DFT results

We ran ωB97M-V/SMD//B3LYP-D4 on the second transition state in the aqueous cleavage of the Sc-O bond of Sc(OH)2(H2O)-OSi(OH)3 (a cluster model of a silicate of Sc) by H3PO4 (3 further explicit waters, etchant at 1 mol/L, a path on which the metal first binds the new group; at this point: H transfer) and found that its Sc-O Wiberg bond order (bond to the leaving group) is 0.34, its intrinsic atomic orbital charge on the central Sc is 1.34 e and its intrinsic atomic orbital charge on the leaving O is -0.96 e.

When the first transition state in the aqueous cleavage of the Sc-O bond of Sc(OH)2(H2O)-OSi(OH)3 (a cluster model of a silicate of Sc) by HF (3 further explicit waters, etchant at 1 mol/L, a path on which the metal first binds the new group; at this point: Sc-F forms) is calculated with ωB97M-V/SMD//B3LYP-D4, the Sc-O Wiberg bond order (bond to the leaving group) is 0.71, the intrinsic atomic orbital charge on the central Sc is 1.41 e, the intrinsic atomic orbital charge on the leaving O is -0.99 e and the Sc-F Wiberg bond order (forming bond) is 0.08.